According to HSE06, Pt replacing Ga (Pt_{Ga}) in wurtzite gallium(III) nitride (charge -1, spin 1, about C3v symmetry, nucleus: Ga with 4 N at 1.93 to 1.95 Å, 6.38 Å from the atom with the most spin, mean of 6 alike) (remark: the isotropic part lacks core polarization) has a principal value of A(⁶⁹Ga) closest to zero of 2.62 MHz, an intermediate-magnitude principal value of the ⁶⁹Ga hyperfine tensor of 2.68 MHz and a largest-magnitude principal value of the ⁶⁹Ga hyperfine tensor of 3.41 MHz.